{"formula": "Mg2TiNb2In", "sg": "Cm", "case": "2 + 2 superlattice", "xc": "r2SCAN", "calculated bandgap [eV]": 0.00}